{"formula": "SiO2", "sg": "P42/mnm", "case": "rutile-type structure, in tension along [001], other stresses relaxed", "xc": "r2SCAN meta-GGA", "remark": "past the first instability in r2SCAN", "ε_trans along [100] at ε_axial = +17.5% [%]": -4.0, "ε_trans along [100] at ε_axial = +20% [%]": -4.4, "ε_trans along [100] at ε_axial = +22.5% [%]": -4.8, "ε_trans along [100] at ε_axial = +25% [%]": -5.0, "ε_trans along [100] at ε_axial = +27.5% [%]": -5.3, "ε_trans along [100] at ε_axial = +30% [%]": -5.5}
{"formula": "Nb", "sg": "Im3̄m", "case": "in tension along [111], other stresses relaxed", "xc": "r2SCAN meta-GGA", "ε_trans along [11̄0] at ε_axial = +1% [%]": -0.5, "ε_trans along [11̄0] at ε_axial = +2.5% [%]": -1.1, "ε_trans along [11̄0] at ε_axial = +3.8% [%]": -1.7, "ε_trans along [11̄0] at ε_axial = +4.4% [%]": -1.9, "ε_trans along [11̄0] at ε_axial = +5% [%]": -2.2, "ε_trans along [11̄0] at ε_axial = +7.5% [%]": -3.2}
{"formula": "Ru1 Si1", "sg": "Pm3̄m", "case": "under a constant hydrostatic pressure of 4 GPa, in tension along [111], other stresses relaxed, stress and strain counted from the hydrostatic state", "xc": "r2SCAN meta-GGA", "transverse strain ε⊥ orthogonal to [11̄0] and the load under an applied tensile strain of 1% [%]": -0.4, "transverse strain ε⊥ orthogonal to [11̄0] and the load under an applied tensile strain of 2.5% [%]": -0.8, "transverse strain ε⊥ orthogonal to [11̄0] and the load under an applied tensile strain of 5% [%]": -1.6, "transverse strain ε⊥ orthogonal to [11̄0] and the load under an applied tensile strain of 7.5% [%]": -2.2}
{"formula": "Mo3 Si1", "sg": "Pm3̄n", "case": "Cr3Si-type structure, in tension along [100], other stresses relaxed", "xc": "r2SCAN meta-GGA", "remark": "past the first instability in r2SCAN", "transverse strain ε⊥ orthogonal to [010] and the load under an applied tensile strain of 20% [%]": -3.6, "transverse strain ε⊥ orthogonal to [010] and the load under an applied tensile strain of 22.5% [%]": -4.0, "transverse strain ε⊥ orthogonal to [010] and the load under an applied tensile strain of 25% [%]": -4.3, "transverse strain ε⊥ orthogonal to [010] and the load under an applied tensile strain of 27.5% [%]": -4.6, "transverse strain ε⊥ orthogonal to [010] and the load under an applied tensile strain of 30% [%]": -4.9, "transverse strain ε⊥ orthogonal to [010] and the load under an applied tensile strain of 32.5% [%]": -5.2}
{"formula": "P", "sg": "Cmce", "case": "black-phosphorus-type structure, axes a < c < b, in tension along [010], other stresses relaxed", "xc": "r2SCAN+rVV10", "transverse strain ε⊥ orthogonal to [100] and the load under an applied tensile strain of 1% [%]": 0.1, "transverse strain ε⊥ orthogonal to [100] and the load under an applied tensile strain of 2.5% [%]": 0.2, "transverse strain ε⊥ orthogonal to [100] and the load under an applied tensile strain of 5% [%]": 0.5}
{"formula": "PtAl2", "sg": "Fm-3m", "case": "fluorite-type structure, under a constant hydrostatic tension of 2 GPa, in tension along [100], other stresses relaxed, stress and strain counted from the hydrostatic state", "xc": "r2SCAN meta-GGA", "remark": "past the first instability in r2SCAN", "ε_trans along [010] at ε_axial = +55% [%]": -11.9, "ε_trans along [010] at ε_axial = +57.5% [%]": -12.1, "ε_trans along [010] at ε_axial = +60% [%]": -12.3}
{"formula": "Ba1 O3 Sn1", "sg": "Pm3̄m", "case": "cubic perovskite structure, in tension along [100], other stresses relaxed", "xc": "r2SCAN meta-GGA", "remark": "past the first instability in r2SCAN", "ε_trans along [010] at ε_axial = +22.5% [%]": -3.6, "ε_trans along [010] at ε_axial = +25% [%]": -3.8, "ε_trans along [010] at ε_axial = +27.5% [%]": -4.0, "ε_trans along [010] at ε_axial = +30% [%]": -4.2}
{"formula": "Sn", "sg": "I41/amd", "case": "white-tin-type structure, in tension along [001], other stresses relaxed", "xc": "r2SCAN meta-GGA", "transverse strain ε⊥ orthogonal to [100] and the load under an applied tensile strain of 1% [%]": -0.3, "transverse strain ε⊥ orthogonal to [100] and the load under an applied tensile strain of 2.5% [%]": -0.6}
{"formula": "W", "sg": "Im-3m", "case": "ordered alloy with Ti on 1 of 16 W sites, neutral W15Ti cell of symmetry Pm-3m, in tension along [100], other stresses relaxed", "xc": "r2SCAN meta-GGA", "transverse strain ε⊥ orthogonal to [010] and the load under an applied tensile strain of 1% [%]": -0.3, "transverse strain ε⊥ orthogonal to [010] and the load under an applied tensile strain of 2.5% [%]": -0.7, "transverse strain ε⊥ orthogonal to [010] and the load under an applied tensile strain of 5% [%]": -1.3, "transverse strain ε⊥ orthogonal to [010] and the load under an applied tensile strain of 7.5% [%]": -2.0, "transverse strain ε⊥ orthogonal to [010] and the load under an applied tensile strain of 10% [%]": -2.7, "transverse strain ε⊥ orthogonal to [010] and the load under an applied tensile strain of 12.5% [%]": -3.4}
{"formula": "Cu1 I1", "sg": "F4̄3m", "case": "in tension along [110], other stresses relaxed", "xc": "r2SCAN meta-GGA", "ε_trans along [001] at ε_axial = +1% [%]": -0.7, "ε_trans along [001] at ε_axial = +2.5% [%]": -1.7, "ε_trans along [001] at ε_axial = +5% [%]": -3.6, "ε_trans along [001] at ε_axial = +7.5% [%]": -5.5, "ε_trans along [001] at ε_axial = +10% [%]": -7.4, "ε_trans along [001] at ε_axial = +12.5% [%]": -9.5}
{"formula": "TiN", "sg": "Fm-3m", "case": "ordered alloy with Si on 1 of 8 Ti sites, neutral Ti7SiN8 cell of symmetry Fm-3m, in tension along [100], other stresses relaxed", "xc": "r2SCAN meta-GGA", "remark": "past the peak, where the crystal may have given way", "transverse strain ε⊥ orthogonal to [010] and the load under an applied tensile strain of 14.1% [%]": -2.3}
{"formula": "CuZn", "sg": "Pm-3m", "case": "in tension along [111], other stresses relaxed", "xc": "r2SCAN meta-GGA", "remark": "past the first instability in r2SCAN", "transverse strain ε⊥ orthogonal to [11̄0] and the load under an applied tensile strain of 5% [%]": -1.0, "transverse strain ε⊥ orthogonal to [11̄0] and the load under an applied tensile strain of 7.5% [%]": -1.5, "transverse strain ε⊥ orthogonal to [11̄0] and the load under an applied tensile strain of 10% [%]": -2.1, "transverse strain ε⊥ orthogonal to [11̄0] and the load under an applied tensile strain of 12.5% [%]": -2.5, "transverse strain ε⊥ orthogonal to [11̄0] and the load under an applied tensile strain of 15% [%]": -3.1, "transverse strain ε⊥ orthogonal to [11̄0] and the load under an applied tensile strain of 17.5% [%]": -3.6}
{"formula": "Ru", "sg": "P6₃/mmc", "case": "ordered Ge-for-Ru substitution (1 per 16 Ru sites), neutral Ru15Ge cell of symmetry P-6m2, in tension along [0001], other stresses relaxed", "xc": "r2SCAN meta-GGA", "remark": "run without spin, though a magnetic state lies lower at the highest stress", "transverse strain ε⊥ orthogonal to [21̄1̄0] and the load under an applied tensile strain of 1% [%]": -0.3, "transverse strain ε⊥ orthogonal to [21̄1̄0] and the load under an applied tensile strain of 2.5% [%]": -0.6, "transverse strain ε⊥ orthogonal to [21̄1̄0] and the load under an applied tensile strain of 5% [%]": -1.1, "transverse strain ε⊥ orthogonal to [21̄1̄0] and the load under an applied tensile strain of 7.5% [%]": -1.6, "transverse strain ε⊥ orthogonal to [21̄1̄0] and the load under an applied tensile strain of 8.8% [%]": -1.8, "transverse strain ε⊥ orthogonal to [21̄1̄0] and the load under an applied tensile strain of 10% [%]": -2.0}
{"formula": "F2 Mg1", "sg": "P4₂/mnm", "case": "rutile-type structure, in tension along [100], other stresses relaxed", "xc": "r2SCAN meta-GGA", "ε_trans along [010] at ε_axial = +30% [%]": -12.3, "ε_trans along [010] at ε_axial = +32.5% [%]": -12.7}
{"formula": "In1 P1", "sg": "F4̄3m", "case": "ordered Sb-for-P substitution (1 per 8 P sites), neutral In8P7Sb cell of symmetry F-43m, in tension along [111], other stresses relaxed", "xc": "r2SCAN meta-GGA", "transverse strain ε⊥ orthogonal to [11̄0] and the load under an applied tensile strain of 15% [%]": -2.0, "transverse strain ε⊥ orthogonal to [11̄0] and the load under an applied tensile strain of 17.5% [%]": -1.9, "transverse strain ε⊥ orthogonal to [11̄0] and the load under an applied tensile strain of 20% [%]": -1.5}
{"formula": "Te1 Zn1", "sg": "F4̄3m", "case": "in tension along [100], other stresses relaxed", "xc": "r2SCAN meta-GGA", "ε_trans along [010] at ε_axial = +15% [%]": -4.1, "ε_trans along [010] at ε_axial = +17.5% [%]": -4.6, "ε_trans along [010] at ε_axial = +20% [%]": -5.0, "ε_trans along [010] at ε_axial = +22.5% [%]": -5.4, "ε_trans along [010] at ε_axial = +25% [%]": -5.7, "ε_trans along [010] at ε_axial = +27.5% [%]": -6.0}
{"formula": "Al1 Mo3", "sg": "Pm3̄n", "case": "Cr3Si-type structure, in tension along [110], other stresses relaxed", "xc": "r2SCAN meta-GGA", "ε_trans along [001] at ε_axial = +15% [%]": -2.3, "ε_trans along [001] at ε_axial = +17.5% [%]": -2.7, "ε_trans along [001] at ε_axial = +20% [%]": -3.0, "ε_trans along [001] at ε_axial = +22.5% [%]": -3.3, "ε_trans along [001] at ε_axial = +25% [%]": -3.7, "ε_trans along [001] at ε_axial = +27.5% [%]": -4.1}
{"formula": "TaC", "sg": "Fm-3m", "case": "in tension along [110], other stresses relaxed", "xc": "r2SCAN meta-GGA", "remark": "past the first instability in r2SCAN", "transverse strain ε⊥ orthogonal to [001] and the load under an applied tensile strain of 40% [%]": -8.5, "transverse strain ε⊥ orthogonal to [001] and the load under an applied tensile strain of 42.5% [%]": -8.8, "transverse strain ε⊥ orthogonal to [001] and the load under an applied tensile strain of 45% [%]": -9.2}